Computed values

KAcS2 in R-3m by DFT-r2SCAN => ρ 4.39 g/cc, energy above the convex hull of competing phases -98 meV per atom, cohesive energy 4.76 eV per atom
MgCuAl3Sb4 in P-43m by DFT-HSE06 => calculated VBM–CBM gap 0.4 eV